Calculated properties

| Compound | Space group | Method | Result |
|---|---|---|---|
| Mg1 Ru3 Sc4 | P4/mmm | DFT (r2SCAN) | Re εr at 633 nm wavelength 1.5; imaginary part of the dielectric function at 633 nm 16 |
| Fr2 P2 Si1 | Ibam | r2SCAN+rVV10 | ΔE_hull 0.0 meV atom⁻¹; density ρ 5.25 g cm⁻³; formation energy with SOC -0.588 eV per atom |
| Ag4 Ca1 Sr1 | Imm2 | DFT (r2SCAN) | Ca NQCC (absolute value) 0.181 MHz; Ca NQR frequency ν_NQR (highest line) 0.039 MHz |
| B6 Hf1 Sc2 | P6/mmm | DFT (r2SCAN) | first-neighbor distance r(B–B) 1.81 angstrom; nearest-neighbour bond length d(Hf–B) 2.52 angstrom; nearest-neighbour bond length d(Sc–B) 2.52 angstrom |
| Ba1 Br8 In6 | P-3 | r2SCAN+rVV10 | average Bader volume per Ba atom 29.3 Å^3; average Bader volume per In atom 28.4 Å^3; average Bader volume per Br atom 36.6 Å^3 |
| Cs3 Se1 Te1 | P-6 | r2SCAN+rVV10 | m* of holes parallel to the (001) plane 5.7 m0; mh* (∥ c) 0.75 m0 |
| As3 Ge1 Ir4 Sr2 | P-4m2 | DFT (r2SCAN) | average Bader charge of Sr 1.39 e; average Bader charge of Ir -0.75 e; average Bader charge of Ge 0.40 e; average Bader charge of As -0.06 e |
| Cr1 Mg30 Ni1 O32 | P4/mmm | r2SCAN+U | Ni magnetic moment 1.69 μB; Cr magnetic moment 3.17 μB |
| Sr2SnBi4 | P-4m2 | r2SCAN+rVV10 | electronic density of states at the Fermi level N(EF) 0.29 per eV per atom |
| C8H6BrNO3 | P-1 | r2SCAN+rVV10 | average Bader charge of C 0.14 e; average Bader charge of H 0.12 e; average Bader charge of O -0.73 e; average Bader charge of N 0.37 e; average Bader charge of Br -0.08 e |
| Ru3 Sc2 Si4 | C2/c | DFT (r2SCAN) | average Bader volume per Sc atom 10.4 Å^3; average Bader volume per Ru atom 18.7 Å^3; average Bader volume per Si atom 13.8 Å^3 |
| Cu2 Ge1 La1 Si1 Y1 | P3m1 | hybrid DFT (HSE06) | calculated band gap 0.0 eV |